Computed values

Task: estimate the r2SCAN+rVV10 result for Cs2SnTe2Se in C2/m.
Answer: ΔEf -0.96 eV per atom

Q: What does HSE06 hybrid DFT give for Cu2Ga2Te3S in C2?
A: The ΔEf is -0.47 eV per atom.